Computed values

Within r2SCAN, hexagonal Al1 As1 H1 Na1 in P6<sub>3</sub>mc (cell parameters taken from NaAlPH) (remark: without LO-TO splitting) is found to have a top zone-centre optical mode of 1704 1/cm.
Within OFR2, rhombohedral ordered Zr<sub>0.5</sub>Ti<sub>0.5</sub>As in R-3m is found to have an electronic DOS in a window of about ±0.2 eV centered on the Fermi energy of 0.638 states/eV per atom and a ⟨v<sub>F</sub>⟩ of 4.257 10⁵ m/s.
LaRhSi in P4/nmm was studied in BLYP, where its lowest zone-centre optic mode frequency (negative when imaginary) equals 90.36 1/cm.
Within PBEsol, monoclinic Ca5 O6 V1 in C2/m (ε_[010] = -1%, uniaxial) (remark: not the ground state) is found to have a lowest zone-centre optic mode frequency (negative when imaginary) of 182.7 1/cm.
Within HSE06+D3(BJ), hexagonal As1 Br1 S1 in P6<sub>3</sub>mc is found to have a computed E<sub>g</sub> of 2.0 eV. Experiment gives As1 Br1 S1 (phase not stated) a band gap of 2.5 eV (thermal gap from conductivity, conductivity versus temperature).
tetragonal Br2 Cl4 Cs2 Te1 in I4/mmm was studied in HSE06, where its θ<sub>D</sub> from the mean sound velocity equals 114.8 K.
Within r2SCAN+D3(BJ), rhombohedral Cl3 Si1 in R-3 (at 6 gigapascals) (remark: without LO-TO splitting) is found to have a top zone-centre optical mode of 659 1/cm.
Pb4CGe3 in Amm2 was studied in PBEsol (remark: doubtful), where its electronic DOS in a window of about ±0.2 eV centered on the Fermi energy equals 0.351 states/eV per atom.